formula & symmetry & system & method & remark & surface energy [J/m2] & experiment \\
\hline
Lu2O3 (lutetium sesquioxide) & P-3m1 & (0001) face, 11.3 Å film & r²SCAN & doubtful: it includes the strain energy of another functional's geometry & 0.92 & - \\
(110) anatase titanium(IV) oxide surface & - & 6.6 Å film & LDA & - & 1.63 & TiO2 (anatase, I41/amd): mean surface energy = 0.7 J/m² \\
Cu2Sb (dicopper antimonide) & P4/nmm & (001) face, 12.3 Å film & LDA & doubtful: it includes the strain energy of another functional's geometry & 0.73 & - \\
(11-20) CrNbHfN3 surface & P3m1 & 6.3 Å film & GGA-PBE & doubtful & 2.13 & - \\
(100) ordered Ge0.5Si0.5O2 surface & P-421m & 8.6 Å film & GGA-PBEsol & - & 1.13 & - \\
ZnSiP2 (zinc silicon diphosphide) & P3m1 & (11-20) face, 7.5 Å film & GGA-PBEsol & - & 0.60 & - \\
(11-20) InCuPI surface & R3m & 18.6 Å film & MACE-MPA-0 (machine-learned potential) & - & 0.29 & - \\
TiTaNbC3 & Imm2 & (010) surface, 8.8 Å film & r²SCAN & doubtful: it includes the strain energy of another functional's geometry & 1.56 & - \\